Q: What does DFT (r2SCAN) give for C2MoNb (Pmm2, No. 25)?
A: The cell parameter a is 2.846 angstrom, the unit-cell parameter b is 2.984 angstrom and the c is 5.162 angstrom.

Task: estimate the DFT-PBE result for diamond (carbon).
Answer: K_0 435 GPa
Experimentally, C (Fd-3m) has a bulk modulus of 443 GPa (diamond, polycrystal, CVD diamond).

Q: What does DFT (LDA) give for HfN6Ti5 (C2/m, No. 12)?
A: The computed E_gap is 0.00 eV.

Q: What does DFT-PBE give for the (10-10) surface of α-Ta2C (P-3m1) (5.4 Å film)?
A: The electron work function is 3.70 eV.

Task: estimate the B3LYP result for the (11-20) Al2AsBi surface (P3m1, No. 156) (10.7 Å film).
Answer: computed smallest valence-to-conduction band gap at the same k-point 1.813 eV

Task: estimate the PW91 result for the (11-20) surface of ferroelectric LiTaO3 (R3c) (10.3 Å film).
Answer: ionization potential 6.88 eV

Task: estimate the DFT-PBE result for the (111) Ag2Ru surface (Fm-3m, No. 225) (7.2 Å film).
Answer: nearest-neighbor distance averaged over all atoms 2.648 angstrom, z_max − z_min of the slab's atomic positions 4.952 angstrom and shortest interatomic contact 2.630 angstrom

Q: What does DFT-PBE give for the (110) zinc-blende SiSn surface (6.4 Å film, hydrogen-capped)?
A: The electron affinity (EA) is 3.36 eV.

Q: What does DFT-PBE give for the (111) surface of niobium metal (Nb) (Im-3m, No. 229) (6.7 Å film) (remark: doubtful: it includes the strain energy of another functional's geometry)?
A: The surface energy σ is 2.43 J/m^2.
Experimentally, Nb (Im-3m) has a mean surface energy of 2.21 J/m² (at melting point, in vacuum, zero creep).

Q: What does hybrid DFT (HSE06) give for ordered inverse spinel zinc orthotitanate?
A: The computed maximum bandgap in the neighbourhood of the Fermi energy is 4.111 eV and the computed energy separation between the highest filled and lowest empty states is 4.111 eV.
In the lab, Zn2TiO4 (cubic inverse spinel, Fd-3m) shows an optical gap of 3.56 eV (direct Tauc plot, phase assigned within multiphase powder, diffuse reflectance Tauc plot).

Task: estimate the PBE+D3(BJ) result for Al2GaInO6 (R3, No. 146).
Answer: CBM effective mass 0.28 m₀

Q: What does PBE+D3 give for a 2D sheet of CuO2Sn (P4mm, No. 99) (1 layer) (remark: doubtful: the k-mesh, or the interpolation on it, may be too coarse)?
A: The DOS within ~0.2 eV of E_F is 0.248 states/eV per atom.

Task: estimate the DFT-PBEsol result for Ge substituting for In in a sheet of InS (5.56% Ge).
Answer: distance between the outermost atomic planes 5.171 angstrom, average distance from the dopant site to its 4 nearest neighbors 2.491 angstrom and per-atom area change ΔA/A_0 0.095 %

Task: estimate the hybrid DFT (HSE06) result for the (10-10) Mg2O3Zn surface (P-3m1, No. 164) (7.8 Å film).
Answer: ionization potential 4.97 eV

Q: What does DFT-PBEsol give for a neutral Li interstitial in diamond cubic Si (Fd-3m) (32-atom cell, from the pure elements)?
A: The defect formation enthalpy ΔH_f is 0.11 eV.

Q: What does DFT-PBEsol give for In_Zn (site 1 of 4) in BeMgSe6Zn4 (P3m1, No. 156) (1 in 12)?
A: The cell parameter a is 3.978 angstrom, the c is 19.77 angstrom, the average distance from the dopant site to its 4 nearest neighbors is 2.711 angstrom and the volume change per atom is 2.288 %.

Task: estimate the DFT (LDA) result for a neutral S vacancy (site 2 of 3) in ZrSnS3Se (P3m1) (24-atom cell, from the pure elements) (remark: doubtful: it includes the strain energy of another functional's geometry).
Answer: defect formation enthalpy ΔH_f 4.02 eV

Task: estimate the MACE-MPA-0 (machine-learned potential) result for GeLi4O6Si (Cm, No. 8).
Answer: arithmetic mean of the Voigt and Reuss shear moduli 46.55 GPa, Young's modulus (Voigt–Reuss–Hill average) 115.7 GPa, max. Γ phonon freq. (computed cell) 961.6 cm⁻¹, mixing enthalpy with respect to Cmc21 Li2GeO3 and Cmc21 Li2SiO3 1.032 meV/atom, Hill-averaged Poisson ratio 0.243 and polycrystalline longitudinal sound velocity 6.865 km/s

Q: What does DFT (r2SCAN) give for neutral V_Ge (4-fold site) in Ge5N8Si (F-43m, No. 216) (28-atom cell, from the pure elements) (remark: doubtful: it includes the strain energy of another functional's geometry)?
A: The defect formation enthalpy ΔH_f is 8.47 eV.

Task: estimate the DFT-PBE result for the (110) LiPtSc2 surface (Fm-3m, No. 225) (9.3 Å film).
Answer: surface energy σ 1.24 J/m^2

Q: What does DFT-PBE give for AuTl2 (I4/mcm)?
A: The DOS within ~0.2 eV of E_F is 0.391 states/eV per atom.

Q: What does DFT-PBEsol give for CoNiPt2 (Cmmm, No. 65)?
A: The mean atomic volume is 12.9 A^3/atom.

Q: What does DFT-PBEsol give for the (110) surface of lithium iodide (LiI) (Fm-3m, No. 225) (4.2 Å film)?
A: The electron affinity (EA) is 2.13 eV.
In experiments on LiI (Fm-3m), the electron affinity is 1.4 eV.

Task: estimate the DFT-PBEsol result for Ba2LaO6Ta (C2/m, No. 12).
Answer: cell parameter a 10.47 angstrom, unit-cell parameter b 6.056 angstrom, c 6.143 angstrom, volumetric mass density 7.198 g cm⁻³, nearest-neighbor distance averaged over all atoms 2.173 angstrom and β (conventional cell) 125.1 degrees

Task: estimate the DFT (LDA) result for Cl_O (site 1 of 4) in aluminium tantalate (AlTaO4) (C2/m, No. 12) (1 in 24).
Answer: computed maximum bandgap in the neighbourhood of the Fermi energy 3.445 eV and computed energy separation between the highest filled and lowest empty states 0.237 eV

Q: What does DFT-PBEsol give for InGaAlAs3 (P3m1)?
A: The computed energy separation between the highest filled and lowest empty states is 0.107 eV.

Q: What does AM05 give for Nb_Ge in scheelite hafnium germanate (1 in 4)?
A: The total spin moment m_s of the cell is 1 Bohr magnetons and the max. atomic spin moment m_s is 0.742 Bohr magnetons.

Q: What does vdW-DF give for the (11-20) HINi surface (P63/mmc, No. 194) (6.6 Å film)?
A: The electron work function is 5.04 eV.

Task: estimate the DFT (r2SCAN) result for neutral Ge_Si (next to 4 Ge) in Ge3Si2 (R-3m, No. 166) (30-atom cell, Ge-rich) (remark: doubtful: it includes the strain energy of another functional's geometry).
Answer: defect formation enthalpy ΔH_f 0.00 eV

Q: What does DFT (r2SCAN) give for a 2D sheet of Br2Cr2OS?
A: The computed E_gap is 1.04 eV.

Task: estimate the DFT-PBEsol result for N_C (next to 6 Zr) in Al2C2TaZr3 (P3m1, No. 156) (1 in 8).
Answer: substitution energy -2.38 eV

Task: estimate the DFT-PBEsol result for neutral V_Te in Pb2STe (R-3m, No. 166) (28-atom cell, from the pure elements).
Answer: defect formation enthalpy ΔH_f 2.06 eV